compound, symmetry, case, theory, result
GaSe, P-6m2, -, r²SCAN+rVV10, LTC in the direction of easiest heat flow at 300 K from the phonon Boltzmann equation at the r2SCAN level 25.70 W m⁻¹ K⁻¹
NaB7N7(H2PO2), P-1, -, r²SCAN+rVV10, theoretical band-gap energy 4.87 eV
Sc4Rh7As6, Im-3m, -, r2SCAN, G-modulus 67 GPa; Young modulus 178 GPa
TlInSe2, R3m, "start: r²SCAN, carriers: electrons", "G0W0@r²SCAN, with spin-orbit coupling where it matters, averaged at 300 K, over all directions", average electron effective mass (G0W0) 0.27 m₀
Li2HfWN4, Pc, -, r2SCAN, optical dielectric constant calculated with r2SCAN 6.25
Al2CrMoO6, P-3m1, "temperature: 300, grain: 20", "Boltzmann equation in PET-OMat, on a structure that the potential relaxed and DFT didn't", "relative weight of the Wigner coherence term in κ_lat at 300 K (BTE with an ML interatomic potential) 0.77 %; fraction of the scattering of heat-carrying phonons arising from four-phonon (4ph) processes at 300 K in a Boltzmann transport calculation with a machine learning interatomic potential (MLIP) 2.2 %; phonon MFP at 50% of cumulative κ_L at 300 K from the Boltzmann transport equation with an MLIP 66.7 nm; κ_ph(300 K) along a from Boltzmann transport with a machine-learned force field 44.59 W m⁻¹ K⁻¹; κ_ph,b (300 K, MLIP + BTE) 44.59 W m⁻¹ K⁻¹; κ_L along c at 300 K (MLIP-BTE) 23.28 W m⁻¹ K⁻¹"
Cs3LiZnGaSb3, P-6, -, r²SCAN+rVV10, crystallographic density D_x 4.58 g/cc; decomposition energy ΔE_d (compound minus competing phases) 22 meV atom⁻¹; atomization energy per atom 2.46 eV/atom
LiCaBr3Cl2, Ima2, -, HSEsol, mean atomic volume 28.1 Å3/atom